Computed values

m-Hf0.5Zr0.5O2 (-111) slab in vacuum (P21/c, 5 cation layers), ordering: alternating Hf/Zr planes, biaxial strain: -3%, adsorbates: none
functional: r²SCAN+rVV10
remark: not checked against measurements
average bond length in cation layer 1 from the surface with the higher vacuum level: 2.093 Å
average bond length in cation layer 2 from the surface with the higher vacuum level: 2.111 Å
average bond length in cation layer 3 from the surface with the higher vacuum level: 2.111 Å
average bond length in cation layer 4 from the surface with the higher vacuum level: 2.112 Å
average bond length in cation layer 5 from the surface with the higher vacuum level: 2.092 Å